{"compound": "CSL Σ=3 asymmetric tilt boundary in fcc Rh, with (552) of one grain facing (112) of the other and a common [1-10] tilt axis", "method": "DFT (r2SCAN)", "shortest Rh-Rh distance [Å]": 2.57}